r²SCAN predicts that K on Cu's site in amorphous Cu50Ta50 (mean over sites) (remark: not checked against measurements; a learned potential made the glass; only 1 site gave a value; sites were chosen for an easy hop of the host's atom) has a barrier to hop into a neighbouring Cu vacancy of 0.18 eV.